DFT results

When zinc-blende InP [F-43m] (+0.8% uniaxial strain along [110]) is calculated with GFN1-xTB (tight binding), the energy relative to the unstrained structure is 0.364 meV atom⁻¹ and the σ (uniaxial, tension positive) is 0.565 GPa. We ran PET-OMAD-S (machine-learned potential) on the vanadium boride VB2 [R-3m] and found that its lowest zone-center optical phonon frequency (negative if imaginary) is 292.9 cm^-1. We ran HSE on the magnesium zinc rubidium fluoride MgZnRb2F6 [Fm-3m] and found that its lowest zone-center optical phonon frequency (negative if imaginary) is 108.3 cm^-1. We ran GGA-PBEsol on the Ba-Pd-Zn compound BaPdZn2 [R3m] and found that its volume is 23.5 Å³ per atom. We ran HSE on Ge4AsP3 [I4mm] (remark: without LO-TO splitting) and found that its top zone-centre optical mode is 337 cm^-1. When Ga4BSb5 [I-4] is calculated with r²SCAN, the volume is 26.3 Å³ per atom. We ran rVV10 on Sn3Se4Te2 [P-3m1] and found that its bulk modulus K is 25 GPa. When the Ti-Mo compound TiMo2 [Fd-3m] is calculated with optB88-vdW, the electronic DOS in a window of about ±0.2 eV centered on the Fermi energy is 0.603 states/eV per atom.